DFT-PBEsol gives AlInBeSeS3 in P1, No. 1 an electron band mass of 0.24 m0.
TASK gives Ge2TiCl8 in C2/m, No. 12 (remark: doubtful) an electron band mass of 1.31 m0.
LAK gives Ba3OS2 in P-3m1, No. 164 an electron band mass of 0.49 m0.
r²SCAN+D3(BJ) predicts that ordered SrBr0.75Cl1.25 in Pm, No. 6 has an electron band mass of 0.40 m0.
vdW-DF-C09 predicts that TlY2RbSe4 in P-6m2, No. 187 has an electron band mass of 0.69 m0.
DFT-PBEsol predicts that ordered Sn0.5Ge0.5Se2 in P-42c, No. 112 (remark: doubtful: the gap is so narrow that the bands may be inverted) has an electron band mass of 0.11 m0.
DFT-PBEsol gives Ga2InAg3O6 in C2/m, No. 12 an electron band mass of 0.31 m0.
MS-PBEl gives HgSbO2F in P21/m, No. 11 an electron band mass of 1.03 m0.
WC predicts that Li3H2F in P-3m1, No. 164 has an electron band mass of 0.50 m0.
DFT-HSE06 predicts that CsRbCa2Sb2 in P4mm has an electron band mass of 0.23 m0.
DFT-r2SCAN predicts that ThCaF6 in Fm-3m, No. 225 has an electron band mass of 0.66 m0.
optPBE-vdW gives scandium niobate (ScNbO4) in C2/c, No. 15 an electron band mass of 1.51 m0.